DFT results

[DFT (r2SCAN)] rhombohedral BiO₈Sr₃V in R3m (remark: doubtful: two programs disagree under PBEsol): birefringence (extraordinary less ordinary index) = -0.029
[DFT (PBEsol)] tetragonal CaHfN₂ in P4/nmm (remark: doubtful: two programs disagree under PBEsol): birefringence (extraordinary less ordinary index) = -0.013